DFT results

dissociation of adsorbed CH2CHCH2 into adsorbed CH2CHCH and H on Rh(100) by r²SCAN+rVV10//rev-vdW-DF2 (remark: not checked against measurements) -> reaction energy (each species adsorbed separately) -0.21 eV